Measurements on Sr3Al2As4 (C2/c) find a density of 4.259 g/cm³ (monoclinic, 200 K, from X-ray cell). With r2SCAN, we obtain for Sr3Al2As4 (C2/c) a ρ_calc of 4.22 g/cm^3, an energy relative to competing phases of -39 meV per atom and a cohesive energy per atom of 3.84 eV/atom.
Calculations on Ag2InGe (P2_1/m) (spin-paired calculation) with r2SCAN yield a ρ_calc of 8.06 g/cm^3, a cohesive energy per atom of 2.99 eV/atom and a D(EF) of 0.241 per eV per atom.
Calculations on MgWAg2 (P4/nmm) with r2SCAN yield a ρ_calc of 10.23 g/cm^3 and an energy relative to competing phases of 55 meV per atom.
With r2SCAN, we obtain for Ca3TiOS4 (P1) a ρ_calc of 2.79 g/cm^3, an energy relative to competing phases of 59 meV per atom and a cohesive energy per atom of 5.23 eV/atom.
Calculations on Pd2InF7 (P-1) with r2SCAN yield a ρ_calc of 5.41 g/cm^3, an energy relative to competing phases of 14 meV per atom and a cohesive energy per atom of 3.63 eV/atom.
Calculations on SrYGaTe4 (P21/m) with r2SCAN yield a ρ_calc of 4.85 g/cm^3, an energy relative to competing phases of 83 meV per atom and a cohesive energy per atom of 3.81 eV/atom.
With r2SCAN, we obtain for Ga2RuO6 (P2_1/c) a ρ_calc of 5.47 g/cm^3, an energy relative to competing phases of 72 meV per atom and a cohesive energy per atom of 4.71 eV/atom.
Calculations on ZnGa2SiS6 (Pna2_1) with r2SCAN+rVV10 yield a ρ_calc of 3.37 g/cm^3, an energy relative to competing phases of 23 meV per atom and a cohesive energy per atom of 3.93 eV/atom.
Calculations on ZnSi2Bi2 (P1) with r2SCAN+rVV10 yield a ρ_calc of 7.06 g/cm^3, an energy relative to competing phases of 69 meV per atom, a cohesive energy per atom of 3.21 eV/atom and a D(EF) of 0.15 per eV per atom.
With r2SCAN+rVV10, we obtain for CoGaTaS5 (P3m1) a ρ_calc of 5.30 g/cm^3, an energy relative to competing phases of 64 meV per atom, a cohesive energy per atom of 4.79 eV/atom and a D(EF) of 0.29 per eV per atom.
Calculations on Mn9Rh9C2 (P4_2/m) with r2SCAN yield a ρ_calc of 8.93 g/cm^3, a cohesive energy per atom of 4.96 eV/atom and a D(EF) of 0.154 per eV per atom.
With r2SCAN+U, we obtain for RuNb2O6 (Pbcn) a ρ_calc of 6.22 g/cm^3 and an energy relative to competing phases of 27 meV per atom.
With r2SCAN+rVV10, we obtain for Ru2AgP3 (P4_2/mmc) a ρ_calc of 7.37 g/cm^3, an energy relative to competing phases of 364 meV per atom, a cohesive energy per atom of 4.73 eV/atom and a D(EF) of 0.32 per eV per atom.
With r2SCAN+rVV10, we obtain for Ni3GaAs3 (P2_1/m) a ρ_calc of 7.62 g/cm^3, a cohesive energy per atom of 4.12 eV/atom and a D(EF) of 0.376 per eV per atom.
With r2SCAN+rVV10, we obtain for Hf2SnO6 (P2_1/c) a ρ_calc of 9.10 g/cm^3, an energy relative to competing phases of 30 meV per atom and a cohesive energy per atom of 6.97 eV/atom.
With r2SCAN+rVV10, we obtain for GaSnTaO6 (P312) a ρ_calc of 7.91 g/cm^3, an energy relative to competing phases of 77 meV per atom and a cohesive energy per atom of 5.95 eV/atom.